Calculated properties

Compound  Symmetry  Case  Theory  Result
TeO3  R-3c, no. 167  under biaxial strain of +1.6% in the (10-10) plane, other dimensions fixed  DFT-r2SCAN  static ε_r 13.2
NaSnP  R3m, no. 160  -  PBEsol on HSE06 bands + spin-orbit coupling  directionally averaged electron mobility at 300 K 203.1 cm² V⁻¹ s⁻¹; basal-plane component of the electron mobility tensor at 300 K 231.2 cm² V⁻¹ s⁻¹; μ_e along c at 300 K 146.9 cm² V⁻¹ s⁻¹; directionally averaged hole mobility at 300 K 24.30 cm² V⁻¹ s⁻¹; hole mobility in the ab plane at 300 K 6.218 cm² V⁻¹ s⁻¹; c-axis hole mobility at 300 K 60.47 cm² V⁻¹ s⁻¹